Simulation summary

Calculations on GdBiO3 (R-3) with r2SCAN yield a shear modulus of 36 GPa and a Young's modulus of elasticity of 94 GPa. With r2SCAN, we obtain for CrRu₄Ga₂Al (#139) a shear modulus of 105 GPa and a Young's modulus of elasticity of 271 GPa. Calculations on Ba2CaTeO6 (Fm-3m) with r2SCAN+rVV10 yield a cell volume per atom of 14.7 Å^3/atom. Calculations on Mo2CoAs3 (Imm2) with a learned potential, on a structure that the potential relaxed and DFT didn't yield a MLIP-relaxed volume (no DFT relaxation) of 15.68 Å^3/atom, a MLIP formation energy (MLIP-relaxed structure, no DFT relaxation) of -0.187 eV/atom and a MLP-predicted formation energy with respect to competing phases for a structure relaxed by the MLP only, without DFT of 144 meV per atom. Calculations on chromium disilicide (#70) with r2SCAN yield a mass density of 5.18 g/cm³, an energy above the lowest-energy combination of other phases of 63 meV per atom and a cohesive energy Ec of 4.48 eV/atom. When CrSi2 (C40, P6222) is measured, the density is 4910 kg/m³. Calculations on Ga2CrO5 (P63/mmc) with r2SCAN+U (remark: the magnetic order is undecided) yield a largest atomic magnetic moment of 1.98 Bohr magnetons, a volume magnetization μ0M of 0.27 T, an absolute value of the spin polarization at EF of 100 % and an energy of the lowest non-ferromagnetic order relative to the ferromagnetic state of 0.0 meV per magnetic atom. Calculations on Fr₄HgSb₂ (#166) with r2SCAN+rVV10 yield a computed Eg of 0.70 eV. Calculations on RhSeF (#186) with r2SCAN yield a ΔEf of -1.13 eV/atom. With r2SCAN, we obtain for Zn₃InN₃ (#115) a ΔEf of -0.04 eV/atom. Calculations on the (10-14) surface of MgVO2 (R-3m) with r2SCAN yield a surface energy of 1.27 J/m^2. With HSE06 with spin-orbit coupling, we obtain for Ca3Sn (Pm-3m) a HSE06 separation of the Weyl nodes closest to the Fermi level of 0.00 Å⁻¹ and a log₁₀(ne/cm⁻³) at 300 K from HSE06 of 18.7. Calculations on CaFe2(CO3)4 (P-1) with r2SCAN+U yield a mass density of 3.08 g/cm³.